DFT results

Compound  Space group  System  Functional  Result
TlMnZrF₇  Cmcm, no. 63  -  r2SCAN+U  E_f -3.4 eV/atom
Ca₂Pd₂Sb (130) surface  Fdd2, no. 43  -  r2SCAN  surface energy σ 0.8 J/m^2
RbGeIO₆  P312, no. 149  -  TASK  computed difference between the minimum direct gap and the fundamental gap with the TASK functional 0.11 eV
Ca₂GaReO₆  P2₁/c, no. 14  -  r2SCAN  computed bandgap energy 0.0 eV
Ba3V2O8  R-3m  (10-11) surface  r2SCAN+rVV10  surface energy σ 0.8 J/m^2
Mn₂Pd₃  I4/mmm, no. 139  -  r2SCAN  density 9.65 g/cm3; decomposition energy ΔEd (compound minus competing phases) 18 meV atom⁻¹; atomisation energy per atom 4.23 eV/atom; electronic density of states at the Fermi level N(EF) 0.28 per eV per atom
SmVO4  I41/a  -  r2SCAN  E_f -3.3 eV/atom
TiTaC  P3m1  (0001) surface  r2SCAN  surface energy σ 2.3 J/m^2